Computed values

Q: What does rev-vdW-DF2//r2SCAN+rVV10 give for the reaction Al(Me2amd)2* + F* → Al vacancy + AlF(Me2amd)2(g) (Me2amd = N,N'-dimethylacetamidinate) at a top Al atom (originally bonded to 6 F) on 6-coordinate surface site on α-AlF3(01-12) (1.92 nm² cell) (remark: not checked against measurements; a state may be metastable)?
A: The desorption energy of the etch product is 4.16 eV.

Q: What does HSE06 give for an As dangling bond (backed by two Ga and one In) with S in place of the As near the interface of Al2O3 on In0.5Ga0.5As(110) (0.6 Å into the In0.5Ga0.5As from interface 1, the upper (110) face of In0.5Ga0.5As against Al2O3) (remark: one site in one model; shallow levels aren't counted)?
A: The stable charge across the gap of In0.5Ga0.5As is 0.00 e.

Q: What does RPBE on r2SCAN+rVV10 geometries give for lone rhenium adatom on suspended monolayer 1H-MoSe2 with one Mo and three of its coordinating Se atoms missing, cut from the upper surface (remark: the same calculation in r2SCAN+rVV10 missed its lab check)?
A: The binding energy (at its deepest site, against the free atom, positive if bound) is 6.93 eV and the energy relative to an adatom on the pristine sheet (at its deepest site) is -6.36 eV.

Task: estimate the rev-vdW-DF2 result for the band of the skeletal bend at N bonded to two C and Si (mixed with the rock of CH3 bonded to C; one mode per cell) at the reacting site after the step O-SiMe3* + SiH2(NEt2)2 → O-SiH2(NEt2)* + SiMe3(NEt2) (earlier: SiMe3(NMe2) binds at O-H and loses NMe2 as HNMe2) on α-cristobalite SiO2(101) with a single-silanol density of 4.9 nm⁻² (1.6 nm² cell) (remark: such values missed their lab check in r2SCAN+rVV10; the product may have lower forms; less sure, as it couples to atoms that were held).
Answer: harmonic wavenumber 489 cm-1

Task: estimate the DD-PBE0 on HSE06 geometries result for a Sc_Zr-Ta_Zr pair in monoclinic ZrO2 (charge -1, spin 1/2, about C1 symmetry, nucleus: O with 3 Zr at 2.15 to 2.27 Å and 1 Ta at 2.16 Å, 2.16 Å from the atom with the most spin).
Answer: isotropic ¹⁷O hyperfine coupling a 0.84 MHz, axial ¹⁷O hyperfine coupling b (A∥ = a + 2b) -3.72 MHz, quadrupole coupling eQVzz/h of ¹⁷O -1.11 MHz and net spin on the atom (in its Voronoi cell) 0.038 electrons

Q: What does r2SCAN give for boron at the Σ5 (001) twist grain boundary in body-centered cubic tungsten (one solute atom per 1.00 nm²) (remark: only its sign was checked against measurements)?
A: The Rice-Wang change in the work of separation per solute atom (negative if embrittling) (solute at its most stable site on either fracture surface) is 0.36 eV and the change in the work of separation per area (solute at its most stable site on either fracture surface) is 0.06 J/m².

Task: estimate the HSE06 on r2SCAN geometries result for an O atom (bonded to 2 In and 2 Zn; 3.84 Å from the defect) at interstitial H (charge +1; as a hydroxyl; nearest metals In at 2.5 Å, Ga at 2.5 Å, In at 2.6 Å, In at 2.7 Å and Zn at 2.8 Å) in amorphous indium gallium zinc oxide with an atomic ratio of In:Ga:Zn = 3:1:2 (remark: such values missed their lab check; a learned potential made the glass).
Answer: quadrupole coupling C_Q of ¹⁷O -2.37 MHz

Task: estimate the LC-ωPBE result for a near-interface Ga dangling bond backed by three N, SiO2 on the polar faces of Al0.25Ga0.75N (0.6 Å into the Al0.25Ga0.75N from interface 1, the metal face, (0001), of Al0.25Ga0.75N against SiO2, total charge 0, reaction: among the atoms of Ga• + H2O, a step that breaks Ga-O and O-H and forms Al-O, Ga-H, Ga-O and Ga-O) (remark: one path at one site in one model; an end point may not be fully relaxed; may include a change elsewhere in the stack; the end is hardly a minimum; the reactants have a lower arrangement; the products have a lower arrangement; not checked against measurements).
Answer: reaction energy (final less initial state) 1.94 eV

Task: estimate the DD-PBE0 on HSE06 geometries result for Al on Y's site in cubic Y2O3 [Ia-3] (charge +1, spin 1/2, on the Y site with 6 O at a mean 2.28 Å, about C1 symmetry, nucleus: O with 3 Y at 2.23 to 2.34 Å, with the most spin).
Answer: isotropic ¹⁷O hyperfine coupling a -43.2 MHz, axial ¹⁷O hyperfine coupling b (A∥ = a + 2b) -122 MHz, quadrupole coupling eQVzz/h of ¹⁷O -14.7 MHz and net spin on the atom (in its Voronoi cell) 0.824 electrons

Q: What does HSE06 give for C_In in wurtzite InN [P63mc] (charge +1, C relaxed off the site) (remark: from a small supercell, whose images affect the defect strongly)?
A: The distance from C to N (the nearest N among the neighbors of C and of its starting site) is 1.40 Å, the distance from C to N (the 2nd to 3rd nearest N among the neighbors of C and of its starting site) is 1.42 Å and the distance from C to N (the 4th nearest N among the neighbors of C and of its starting site) is 3.10 Å.

Q: What does rev-vdW-DF2 give for the Cu(dmap)2* to Cu(CH3N(CH3)CH2C(CH3)O)(dmap)* + H* step on Al-terminated θ-CuAl2(001) at a C2H5 precoverage of 2.7 per nm² (1.83 nm² cell, dmap: 1-dimethylamino-2-propoxide) (remark: this method missed its lab check on clean surfaces' barriers; the surface itself rearranges; an adsorbed state may be short-lived; further bonds break past the saddle)?
A: The activation barrier from the adsorbed reactant is 1.55 eV.

Task: estimate the r2SCAN result for He interstitial migration in AlNi [Pm-3m] (at the highest saddle for diffusion in three dimensions, He next to 2 Ni and 3 Al).
Answer: shortest He-Ni distance 1.70 Å, shortest He-Al distance 1.90 Å, distance of He from the nearest ideal Ni site 1.30 Å and length of He's hop 1.20 Å

Task: estimate the HSE06 result for extra O atom at an interstitial site near the amorphous HfO2/amorphous InGa3Zn2O8 interface (0.7 Å into the amorphous HfO2 from interface 1, bonded to 2 O at charge +2, bonded to 2 Hf + 2 Zn at charge -2) (remark: one site in one model; a metastable level; includes a wider rearrangement of the stack; this method missed its lab check).
Answer: transition level above valence band of amorphous InGa3Zn2O8 (-1/-2) 1.54 eV, transition level below conduction band of amorphous InGa3Zn2O8 (-1/-2) 1.32 eV, transition level above valence band of amorphous HfO2 (-1/-2) 0.99 eV and transition level below conduction band of amorphous HfO2 (-1/-2) 4.57 eV

Task: estimate the HSE06 ΔSCF on r2SCAN+rVV10 geometries result for a surface Al atom (bonded to 5 O, and to O of the adsorbate; 0.2 Å below the adsorbate-free surface's top heavy atom; Al-O 1.80 to 2.09 Å, Al-adsorbate O 1.85 Å) beside reacted acetylacetone (enol) (split into C5H7O2 (on Al) and H (on O)) on bare (1-102) surface of α-Al2O3 (coverage 0.82 per nm²) (remark: other products may be lower).
Answer: core-level Al 2p3/2 binding-energy shift (relative to the substrate's own line) -0.06 eV

Q: What does r2SCAN+rVV10 give for tetragonal (P42/nmc) Hf0.25Zr0.75O2 with Sr on 6.25% of the cation sites and compensating vacancies on 3.12% of the O sites (stress-free, one quasi-random Zr23Hf7Sr2O62 cell) (remark: the tetragonal cell is distorted, and is tetragonal only on average; nearer to cubic than to tetragonal)?
A: The effective coordination number of Sr is 8.1, the mean bond length of Sr is 2.529 Å, the effective coordination number of Zr is 6.8, the mean bond length of Zr is 2.154 Å, the effective coordination number of Hf is 6.5 and the mean bond length of Hf is 2.127 Å.

Q: What does PBEsol give for polar orthorhombic (Pca21) Hf0.5Zr0.5O2 with Gd on 12.5% of the cation sites and F on 6.25% of the anion sites (stress-free, one quasi-random Hf14Zr14Gd4O60F4 cell, uniform polarization reversal through the tetragonal structure) (remark: not checked against measurements; the tetragonal structure is distorted)?
A: The switching barrier is 53.5 meV per formula unit, the energy of the reversed state relative to the start, with the dopants left in place is 14.3 meV per formula unit and the spontaneous polarization (half the charge switched along c) is 47.3 μC/cm².

Task: estimate the HSE06 on r2SCAN geometries result for an O atom (bonded to 1 Ga and 2 Zn at 1.80 to 1.91 Å) in amorphous indium gallium zinc oxide with an atomic ratio of In:Ga:Zn = 2:3:1 (defect-free, quenched sample 4) (remark: such values missed their lab check; a learned potential made the glass).
Answer: quadrupole coupling C_Q of ¹⁷O 4.90 MHz

Q: What does LAK on r2SCAN geometries give for a Zn atom (bonded to 3 O; 3.92 Å from the defect) at an O vacancy (charge +2; the missing O was bonded to 2 Ga and 1 Zn; nearest metals Ga at 2.3 Å, Zn at 2.3 Å, Ga at 2.4 Å, Ga at 3.1 Å and Ga at 3.4 Å) in amorphous Ga-Zn-O with Ga:Zn = 2:1 (remark: such values missed their lab check; a learned potential made the glass)?
A: The quadrupole coupling C_Q of ⁶⁷Zn is 53.2 MHz.

Task: estimate the rev-vdW-DF2 result for Ir(hfac)(CO)2 adsorbed on Ir(111) precovered with 1.2 hfac per nm² (1.61 nm² cell, hfac: hexafluoroacetylacetonate).
Answer: longest C-F bond length within the adsorbate 1.35 Å

Q: What does r2SCAN give for one fluorine atom captured by a single vacancy in Hf [P63/mmc] (F next to 3 Hf, including the vacancy's formation, F taken from HF with release of H2) (remark: not checked against measurements)?
A: The solution energy (without zero-point energy) is 0.72 eV and the solution energy (with zero-point energy) is 0.66 eV.

Q: What does ωB97X-D3(BJ) give for the product complex (PC) for the ligand exchange Al(C2H5)3(g) + SiCl(CH3)3(g) → Al(C2H5)2Cl(g) + Si(CH2CH3)(CH3)3(g) (singlet)?
A: The Si-C distance (bond that the reaction forms) is 1.89 Å and the Si-C Mayer bond order (bond that the reaction forms) is 0.99.

Task: estimate the G0W0@ωB97X-D3(BJ)//ωB97X-D3(BJ) result for gaseous Nb(OH)2 (name: dihydroxoniobium) (remark: not checked against measurements).
Answer: binding energy of occupied level 7 (counted from the highest, with levels of like energy grouped) 29.5 eV, binding energy of occupied level 8 (counted from the highest, with levels of like energy grouped) 30.2 eV and binding energy of occupied level 9 (counted from the highest, with levels of like energy grouped) 38.8 eV

Q: What does DD-r2SCAN give for interstitial Ni in monoclinic HfO2 [P21/c] (net spin 0 μB at charge +2 and 1 μB at charge +1) (remark: a lower electronic state was found; the host also self-traps holes; such barriers missed their lab check, and real ones can be far lower)?
A: The classical capture barrier from the configuration-coordinate curves (hole capture at charge +1) is 0.57 eV and the Marcus capture barrier (hole capture at charge +1) is 0.51 eV.

Task: estimate the PBEsol with a finer k-mesh on r2SCAN+rVV10 geometries result for an MFM capacitor at V = 0 (film: Pca21 HfO2 (001), both electrodes: Hf (0001)) (8 cation planes thick, hcp Hf strained to fit the film, abrupt single-domain model, polarization counted from cubic fluorite) (remark: the same calculation in r2SCAN+rVV10 missed its lab check; the electrode is strained by up to 5.6%; includes any change in the interface's bonding).
Answer: change in the electron barrier on polarization switching (pointing away from the electrode minus toward it) -0.62 eV

Q: What does r2SCAN+rVV10 give for a single Pd adatom on Re(0001) (remark: this method missed its lab check on barriers)?
A: The hopping diffusion barrier in the easiest direction is 0.365 eV.

Task: estimate the r2SCAN result for an added silver atom in amorphous SiO2 of normal density made by bond switching (charge +1, mean over cells' lowest sites) (remark: the glass is a bond-switching model).
Answer: Bader charge of Ag 0.77 e and net spin moment 0.0 μB

Task: estimate the optB88-vdW//rev-vdW-DF2 result for CH3CH2CHCH2(a) → CH3CHCHCH2(a) + H(a) on the Rh(100) facet (remark: not checked against measurements).
Answer: reaction energy (each species adsorbed separately) -0.45 eV

Q: What does r2SCAN give for F diffusion along the Σ5 (001) twist grain boundary in bcc Mo (remark: this method missed its lab check)?
A: The energy of the substitutional F above the most stable state of F there is 0.44 eV and the energy of the interstitial F above the most stable state of F there is 0.00 eV.

Task: estimate the r2SCAN result for interstitial C next to a vacancy of Ti in TiSi [Pnma] (remark: not checked against measurements; only metastable, as the same atoms are lower as a pair).
Answer: formation energy relative to that of C's most stable site (extreme Ti-rich limit, where a native defect costs no energy) 5.38 eV, formation energy relative to that of C's most stable site (extreme Si-rich limit, where a native defect costs no energy) 0.27 eV and formation energy relative to that of C's most stable site (chemical potentials midway between their two extremes) 1.89 eV

Task: estimate the HSE06 result for a Ga atom (bonded to 4 N at 1.92 to 1.97 Å; 3.7 Å from the defect's centre; 4.1 Å into the Al0.25Ga0.75N from the interface at the N face (000-1) of Al0.25Ga0.75N) at interstitial H (charge -1; 4.8 Å into the Al0.25Ga0.75N from the interface at the N face (000-1) of Al0.25Ga0.75N) in a stack of Al2O3 on (0001)-oriented Al0.25Ga0.75N (remark: one small model of the interface; the glass has partly ordered).
Answer: intrinsic-atomic-orbital (IAO) charge of Ga (ground state) 0.85 e

Task: estimate the r2SCAN result for a B_C-Cl_C pair in 4H-SiC (4H polytype, charge -2, on the C site with 4 Si at 1.88 to 1.90 Å and the C site with 4 Si at 1.89 Å, atom: Si with 2 C at 1.84 Å, 1 B at 1.86 Å and 1 Cl at 2.23 Å, 1.9 Å from the defect).
Answer: Bader charge of Si (ground state) 2.50 e

Q: What does DD-PBE0 on HSE06 geometries give for a Li_Ga-Sn_Ga pair in wurtzite GaN (charge 0, spin 1/2, about C1 symmetry, nucleus: Sn with 4 N at 2.00 to 2.08 Å, part of the defect, 4.67 Å from the atom with the most spin) (remark: the isotropic part lacks core polarization)?
A: The isotropic ¹¹⁹Sn hyperfine coupling a is 10.6 MHz and the axial ¹¹⁹Sn hyperfine coupling b (A∥ = a + 2b) is -0.89 MHz.